compound; symmetry; functional; mh* (harmonic average over directions) [m_e]
Hf2ZrS3Se3; P3m1; GLLB-SC; 0.305